First-principles data

Within PET-OMat-S (machine-learned potential), AuF6Na [#166] (1.5 GPa) is found to have a mean atomic volume of 13.8 Å^3/atom.
CuGaLaSr [#216] was studied in DFT (r2SCAN), where its theoretical bandgap equals 0.00 eV.
ReRh2 [#63] (ε_biax = +1% in the (010) plane) was studied in WC, where its theoretical bandgap equals 0.00 eV.
In7P4As2Sb [R3m] was studied in PET-OMat-S (machine-learned potential), where its mean atomic volume equals 28.7 Å^3/atom.
AuH2I4Rb [#23] was studied in MACE-MPA-0 (machine-learned potential), where its mean atomic volume equals 35.5 Å^3/atom.
Al2NP [#156] was studied in DFT-PBEsol, where its bulk modulus equals 117 GPa.
Within HSE06+D3(BJ), 1T-NbSe2 (4 GPa) is found to have a frequency of the lowest Γ-point optical mode (negative values denote imaginary frequencies) of 168.2 cm^-1.
Within DSH, 3R-S2W [#160] (under uniaxial strain of +2.4% in the [11-20] direction) is found to have a theoretical bandgap of 1.57 eV. In the lab, unstrained S2W (3R, R3m) shows an optical gap of 2.07 eV.
N5Sc3Y2 [#139] was studied in DFT (r2SCAN), where its directional harmonic mean hole mass ⟨1/mh*⟩⁻¹ equals 0.362 m_e.
B4Mo3 [#71] was studied in hybrid DFT (HSE06), where its Debye temperature from elastic constants equals 771.2 K.
Ga2Ni4YZr [#187] was studied in DFT (r2SCAN), where its enthalpy of formation equals -0.57 eV atom⁻¹.
Within HSE03, Mg2SeTe [#122] ((100) biaxial strain, ε∥ = +1.5%, ε⊥ = 0) is found to have a theoretical Eg^dir of 2.897 eV.
Within hybrid DFT (HSE06), Mo3S2Se3Te [#1] (same cell size and shape as Hf3Se3S2Te) is found to have a theoretical bandgap of 1.03 eV.
Within DFT (r2SCAN), CuIn3As2Se2 [P-4m2] (remark: without LO-TO splitting) is found to have an ω_max(Γ) of 227 cm^-1.
AsIn6P4Sb [#8] was studied in hybrid DFT (HSE06), where its theoretical bandgap equals 0.40 eV.
Within DFT (r2SCAN), CaCo2Ge2Lu [#12] is found to have a mean atomic volume of 18.0 Å^3/atom.